{"compound": "Rb2NaMgF6", "space_group": "I4/mmm", "system": "Cs substituting for Rb, 1 in 6", "method": "r²SCAN", "a-axis length [angstrom]": 5.987, "c-axis length [angstrom]": 8.477, "average distance from the impurity site to the 12 nearest atoms [angstrom]": 3.025, "relative change in volume per atom [%]": 1.245}
{"compound": "Cu2InAlS4", "space_group": "I-42m", "system": "Zn substituting for Cu, 1 in 8", "method": "WC", "remark": "doubtful: it includes the strain energy of another functional's geometry", "ΔE_sub [eV]": 0.4}
{"compound": "ScBi₂S₄Br", "space_group": "#12", "system": "neutral Bi vacancy (VBi), 48-atom cell, from the pure elements", "method": "HSE06", "formation energy E_f [eV]": 4.3}
{"compound": "Hf₂MnPd₉", "space_group": "#123", "system": "Nb substituting for Hf (NbHf), 1 in 4", "method": "r²SCAN", "near-Fermi-level density of states (DOS, window half-width ≈ 0.4 eV) [states/eV per atom]": 0.334, "spin polarisation in the vicinity of the Fermi level [%]": 8.38, "M_tot per cell [μB]": 9.075, "largest local spin magnetic moment μ_spin [μB]": 4.370}
{"compound": "InAs (indium(III) arsenide)", "system": "Hf substituting for In (HfIn), 1 in 27", "method": "LDA", "remark": "doubtful: it includes the strain energy of another functional's geometry", "ΔE_sub [eV]": 0.3}
{"compound": "MgBi₄O₈", "space_group": "#2", "system": "neutral Bi vacancy (VBi) (site 2 of 3), 26-atom cell, from the pure elements", "method": "vdW-DF-cx", "remark": "doubtful: it includes the strain energy of another functional's geometry", "formation energy E_f [eV]": 6.0}
{"compound": "YCuO₃", "space_group": "#62", "system": "Hf substituting for Y (HfY), 1 in 8", "method": "r2SCAN+D3(BJ)-ATM", "remark": "doubtful: it includes the strain energy of another functional's geometry", "ΔE_sub [eV]": -1.0}
{"compound": "Mo₂S₃Te", "space_group": "#25", "method": "HSE06", "calculated largest spacing between adjacent energy levels near the Fermi level [eV]": 0.762, "calculated energy separation between the highest filled and lowest empty states [eV]": 0.762}
{"compound": "Ca₂AlBiO₆", "space_group": "#14", "system": "Mo substituting for Bi (MoBi), 1 in 4", "method": "BEEF-vdW", "M_tot per cell [μB]": 1, "largest local spin magnetic moment μ_spin [μB]": 0.193}
{"compound": "Fr₂ZnTe₂", "space_group": "#15", "system": "Bi substituting for Te (BiTe), 1 in 12", "method": "PBEsol", "M_tot per cell [μB]": 1, "largest local spin magnetic moment μ_spin [μB]": 0.299}
{"compound": "LaYSeS", "space_group": "#160", "system": "neutral Se vacancy (VSe), 28-atom cell, from the pure elements", "method": "r²SCAN", "formation energy E_f [eV]": 4.7}
{"compound": "HfTi5In6", "space_group": "Immm", "system": "(001) surface, 12.6 Å film", "method": "r²SCAN", "near-Fermi-level density of states (DOS, window half-width ≈ 0.2 eV) [states/eV per atom]": 0.911}